formula; symmetry; case; functional; remark; result
ScAuAg; I4mm, #107; -; PET-OMat-S (machine-learned potential); -; formation enthalpy -0.60 eV atom⁻¹
Rb3RhH6; Fm-3m; Sr substituting for Rb (6-fold site), 1 in 12; r2SCAN; doubtful; "net magnetic moment of the simulation cell (spin only) 0.407 Bohr magnetons; largest local spin magnetic moment μ_spin 0.039 Bohr magnetons"
Y3CuAl3; P-1; Ga substituting for Al (next to 2 Al), 1 in 12; r²SCAN+SOC; -; D(E) averaged from about 0.4 eV below to about 0.4 eV above EF 0.721 states/eV per atom
tetragonal BaTiO3; P4mm; W substituting for Ti, 1 in 8; revM06; doubtful; "net magnetic moment of the simulation cell (spin only) 0.500 Bohr magnetons; largest local spin magnetic moment μ_spin 0.144 Bohr magnetons"
ZrTi4Mn; C2/m; -; optPBE-vdW; -; theoretical electronic band gap 0.00 eV
YAu2Al2; I4/mmm, #139; (100) face, 10.2-Å-thick slab; r²SCAN+D3(BJ); doubtful; D(E) averaged from about 0.2 eV below to about 0.2 eV above EF 0.568 states/eV per atom
IrCoCu2Al6; P3m1, #156; Au substituting for Ir, 1/4 substitution; HSE06; -; D(E) averaged from about 0.4 eV below to about 0.4 eV above EF 0.187 states/eV per atom
CaHSBr; P6_3mc, #186; -; r²SCAN+SOC; doubtful: it includes the strain energy of another functional's geometry; formation enthalpy -1.58 eV atom⁻¹
Zr8C3N2; C2/m, #12; -; PBEsol; -; volume per atom 15.2 A^3/atom
Mn2ZnGa; Fm-3m, #225; -; PBEsol; -; net spin moment 1.16 μB/atom
Sc6IrAs2; P-62m, #189; -; PBEsol; -; formation enthalpy -0.93 eV atom⁻¹
FePt2Ni; -; (100) film, roughly 9 angstroms thick; HSE06; -; theoretical electronic band gap 0.00 eV
Ga3AlP4; I212121; In substituting for Al, 1 in 4; PET-OMat-S (machine-learned potential); -; substitution energy E_sub 0.95 eV
Gd2Co2B3C; P1; -; PET-OMat-S (machine-learned potential); -; "shear modulus (VRH average) 57.21 GPa; E_Hill 151.0 GPa; highest zone-center phonon frequency of the computed cell 1124 cm-1; energy of mixing ΔE_mix (reference states: GdCoC2 and GdCoB2, both in space group Cc) -10.34 meV/atom; Poisson's ratio (Voigt–Reuss–Hill average) 0.320; polycrystalline longitudinal sound velocity 5.420 km/s"
Sr2IrCoSi2; P-4m2, #115; neutral Ir-on-Si antisite defect, 24-atom supercell, elemental reference states; HSE06; doubtful: it includes the strain energy of another functional's geometry; ΔEf 3.53 eV
kesterite-type Cu2ZnSnS4; -; Mo substituting for Sn, 1/5 substitution; r2SCAN; -; "theoretical widest DOS gap near the Fermi level EF 0.616 eV; theoretical gap between the highest occupied and lowest unoccupied levels 0.616 eV"
H2ZnSO5; C2/c, #15; neutral S-site vacancy, 36-atom host supercell; PBEsol; -; "net magnetic moment of the simulation cell (spin only) 6 Bohr magnetons; largest local spin magnetic moment μ_spin 1.404 Bohr magnetons"
BaCaPb; P4/nmm, #129; -; TASK; doubtful; hole effective mass (harmonic mean over directions) 0.627 m₀
MoPt2Cu; P4/mmm, #123; -; PBEsol; -; "elastic constant C13 199.2 GPa; elastic constant C33 336.7 GPa; elastic constant C44 144.2 GPa; Poisson's ratio (Voigt–Reuss–Hill average) 0.294; polycrystalline longitudinal sound velocity 5.062 km/s; transverse acoustic velocity vT in polycrystalline form 2.733 km/s"
Tl2Pd3Se4; Fmmm, #69; (001) face, 12.0-Å-thick slab; r2SCAN; -; electron affinity (EA) 3.96 eV
ordered Ba0.5Ca0.5P; P-6m2, #187; -; PBEsol; -; volume per atom 28.0 A^3/atom
FeAsTe; P21/c; (100) surface, 11.2 Å film; r2SCAN; -; electron affinity (EA) 4.75 eV
Y5Te; -; (110) film, ≈13 Å thick, Y → Lu substitution at the outermost Y sites; PBEsol; -; D(E) averaged from about 0.2 eV below to about 0.2 eV above EF 1.401 states/eV per atom
CdHfF6; Fm-3m, #225; (001) face, 8.4-Å-thick slab; PET-OMAD-S+D3(BJ) (machine-learned potential); -; surface energy per unit area 0.30 J m-2